GaSb (gallium antimonide), Ge_Sb center, charge -1 by DFT-r2SCAN → distance from Ge to Ga (the 4 nearest Ga) 2.46 Å, stretching force constant between Ge and Ga (the 4 nearest Ga) 6.1 eV/Å²